Cu4Ge2SeSTe4 (Cm) / r2SCAN / mean atomic volume 24.4 Å3/atom